First-principles data

Within LAK on r2SCAN geometries, a Ga atom (bonded to 4 O; 2.51 Å from the defect) at interstitial H (charge +1; as a hydroxyl; nearest metals Ga at 2.5 Å, Ga at 2.5 Å, Zn at 2.6 Å, In at 2.9 Å and In at 3.2 Å) in InGaZnO4 (amorphous, low density, 4.75 g/cm³) (remark: such values missed their lab check; a learned potential made the glass; the structure isn't a minimum in HSE06) is found to have a ⁷¹Ga QCC (C_Q) of 16.3 MHz.